* (110) KTiPSe5 surface (C2/m, monoclinic), 13.5 Å thick film: HISS electron affinity 4.28 eV